ZnBe2CrN4 [I-4] by HSE06 hybrid DFT => calculated minimum direct band gap 2.42 eV
YScS3 [Fddd] by HSE06 hybrid DFT => calculated minimum direct band gap 2.40 eV
PbLu2ZnO5 [Imm2] by r²SCANh => calculated minimum direct band gap 4.39 eV, ρ 9.79 g/cm3
CaMgSi2N4 [Pc] by r2SCAN meta-GGA => calculated minimum direct band gap 4.00 eV
BiBr [C2/m] by HSE06 hybrid DFT => calculated minimum direct band gap 1.26 eV
Cs2Fe(SO4)F2 [P21/m] by r²SCAN+U => calculated minimum direct band gap 3.16 eV
chalcopyrite zinc silicon arsenide by r²SCANh => calculated minimum direct band gap 1.87 eV, ρ 4.73 g/cm3, formation energy with respect to competing phases -117 meV atom⁻¹ [expt.: smallest direct gap 2.13 eV (chalcopyrite, 298 K), density 4.69 g/cm³ (chalcopyrite, pycnometric)]
Cs2LaIO6 [P63mc] by HSE06 hybrid DFT => calculated minimum direct band gap 4.25 eV